Computed values

When Ca₄GeSe₅ (I4, no. 79) is calculated with r²SCAN+rVV10 and r²SCAN, the elastic stiffness C16 is -13.6 GPa. When Mg2CoF6 (R3) is calculated with r²SCAN+U and HSE06, the elastic stiffness C15 is 1.5 GPa. When Cd₃SeS₂ (Fdd2, no. 43) is calculated with r²SCAN+rVV10 and r²SCAN, the elastic stiffness C11 is 86.0 GPa, the elastic stiffness C12 is 39.4 GPa, the elastic stiffness C13 is 54.5 GPa, the elastic stiffness C22 is 86.2 GPa, the elastic stiffness C23 is 54.5 GPa and the elastic stiffness C33 is 70.8 GPa. When PtGeS (Pca21) is calculated with DFT (r2SCAN), the elastic stiffness C11 is 301 GPa, the elastic stiffness C12 is 72.6 GPa, the elastic stiffness C13 is 71.2 GPa, the elastic stiffness C22 is 300 GPa, the elastic stiffness C23 is 66.9 GPa and the elastic stiffness C33 is 307 GPa. We ran r²SCAN+rVV10 and r²SCAN on KCu₂TaSe₄ (Ama2, no. 40) and found that its elastic stiffness C11 is 47.3 GPa, its elastic stiffness C12 is 14.9 GPa, its elastic stiffness C13 is 12.5 GPa, its elastic stiffness C22 is 40.0 GPa, its elastic stiffness C23 is 16.1 GPa and its elastic stiffness C33 is 77.3 GPa. When Zr₃WN₆ (Cmc2₁, no. 36) is calculated with DFT (r2SCAN), the elastic stiffness C44 is 51.2 GPa, the elastic stiffness C55 is 61.1 GPa and the elastic stiffness C66 is 61.6 GPa. We ran DFT (r2SCAN) on ZnIn₂SnO₆ (R3, no. 146) and found that its elastic stiffness C15 is -6.9 GPa. We ran DFT (r2SCAN) on BaMo2TeO9 (P21) and found that its elastic stiffness C46 is -4.2 GPa.